Computed values

In2AlN3 in P-3m1, +2.4% uniaxial strain along [11-20] by PBEsol → cell length a 3.145 Å, cell length c 15.55 Å, theoretical density 7.329 g/cc, mean nearest-neighbor separation 2.188 Å, shortest N nearest-neighbour distance 2.079 Å, first-shell N bond distance (max.) 2.331 Å
ordered Ge0.5Si2.5N4 in I-4, No. 82, +1% (110) biaxial strain by PET-OMAD-S+D3(BJ) (machine-learned potential) → E_strain 3.160 meV/atom, average of the two in-plane principal stresses (tension taken as positive) 5.142 GPa
Mn2CoPdGe2 in P-6m2, No. 187, keeping the Mn2CoNiGe2 lattice by PBEsol → density of states N(E) averaged over approximately E_F ± 0.2 eV 0.759 states/eV per atom, DOS spin polarization near E_F -18.36 %, highest spin magnetic moment among all atomic sites 2.412 Bohr magnetons
ordered Si0.5Ge0.5 in Cm, No. 8, (001) plane strained biaxially by +3%, remaining dimensions unchanged by PBE → mean nearest-neighbor separation 2.448 Å, shortest Si nearest-neighbour distance 2.415 Å, first-shell Si bond distance (max.) 2.500 Å
BaPbP in P-6m2, No. 187 by PBEsol → volume per atom 31.2 A^3/atom
Ti5CN4 in C2/m, No. 12, +1.5% shear, axes [001] and [010] by r2SCAN → density of states N(E) averaged over approximately E_F ± 0.2 eV 0.348 states/eV per atom, E_strain 1.464 meV/atom, σ_shear 3.240 GPa
Sr3GeSe in P3m1 by MACE-MPA-0 (machine-learned potential) → c11 41.05 GPa, c12 28.33 GPa, c13 5.50 GPa, c33 22.90 GPa, c44 -35.19 GPa
TaVN2 in Imm2, No. 44 by PW91 → ΔE_f -1.40 eV/atom